DFT (r2SCAN) predicts that K3BiO4 (space group P2/c) has a shear modulus of 23 GPa and a Young's modulus of 60 GPa.

DFT (r2SCAN) gives Co25Ru4 (space group I-43m) a shear modulus of 81 GPa and a Young's modulus of 218 GPa.

DFT (r2SCAN) gives La3RhIr (space group C2/m) a shear modulus of 18 GPa and a Young's modulus of 48 GPa.

DFT (r2SCAN) gives LiNi4Cu7 (space group P4mm) a shear modulus of 64 GPa and a Young's modulus of 169 GPa.

DFT (r2SCAN) predicts that TaFeSi (space group Pnma) (spin-unpolarized) has a shear modulus of 139 GPa and a Young's modulus of 352 GPa.

DFT (r2SCAN) predicts that KGe2N3 (space group Cmc21) has a shear modulus of 88 GPa and a Young's modulus of 223 GPa.

r²SCAN+U gives β-MnO2 a shear modulus of 118 GPa and a Young's modulus of 306 GPa.

DFT (r2SCAN) predicts that TbPt2In (space group P6_3/mmc) has a shear modulus of 41 GPa and a Young's modulus of 113 GPa.

r²SCAN+U gives SrFe2O6 (space group P-31m) a shear modulus of 50 GPa and a Young's modulus of 131 GPa.

DFT (r2SCAN) gives Ti2TaMo2 (space group R-3m) a shear modulus of 65 GPa and a Young's modulus of 175 GPa.

DFT (r2SCAN) gives TaVW (space group I4mm) a shear modulus of 46 GPa and a Young's modulus of 130 GPa.

DFT (r2SCAN) predicts that Sc4In2O (space group I4/mmm) has a shear modulus of 44 GPa and a Young's modulus of 111 GPa.

DFT (r2SCAN) gives K2SrTa2O7 (space group I4/mmm) a shear modulus of 61 GPa and a Young's modulus of 155 GPa.

r²SCAN+rVV10 gives Tl2Mg(CO3)2 (space group R-3) a shear modulus of 20 GPa and a Young's modulus of 49 GPa.

DFT (r2SCAN) predicts that ZnRh2O4 (space group Fd-3m) has a shear modulus of 63 GPa and a Young's modulus of 171 GPa.

r²SCAN+U gives perovskite GdCrO3 a shear modulus of 102 GPa and a Young's modulus of 262 GPa.

DFT (r2SCAN) gives Ca2Ni3Ga5 (space group Ibam) a shear modulus of 43 GPa and a Young's modulus of 111 GPa.

DFT (r2SCAN) gives elpasolite Cs2NaInF6 a shear modulus of 22 GPa and a Young's modulus of 56 GPa.

Experimentally, Y2O3 (Ia-3) has a shear modulus of 65 GPa and a Young's modulus of 171.91 GPa (ceramic, dynamic elastic sphere resonance). r²SCAN+rVV10 gives B-type Y2O3 a shear modulus of 71 GPa and a Young's modulus of 185 GPa.

r²SCAN+rVV10 predicts that CrAsO4 (space group Pnma) has a shear modulus of 65 GPa and a Young's modulus of 164 GPa.

Experiment gives GeO2 (amorphous, glass) a Young's modulus of 43.3 GPa. Experiment gives GeO2 (tetragonal, P42/mnm) a shear modulus of 150 GPa (isotropic average). DFT (r2SCAN) predicts that alpha-cristobalite GeO2 (space group P41212) has a shear modulus of 26 GPa and a Young's modulus of 54 GPa.

DFT (r2SCAN) predicts that BiCu6Se6 (space group Pnma) has a shear modulus of 24 GPa and a Young's modulus of 65 GPa.

r²SCAN+rVV10 gives Ba5Co5O14 (space group P-3m1) a shear modulus of 60 GPa and a Young's modulus of 153 GPa.

DFT (r2SCAN) predicts that YIrCd2 (space group Cmcm) has a shear modulus of 31 GPa and a Young's modulus of 85 GPa.